Calculated properties

[DFT (r2SCAN)] rhombohedral trilead diarsenate (space group R-3m, no. 166): crystal density = 7.92 g/cc, E_hull (compound itself excluded from the hull) = 22 meV atom⁻¹, E_coh = 4.27 eV atom⁻¹; vs experiment: Pb3(AsO4)2 (phase not stated): density 7.8 g/cm³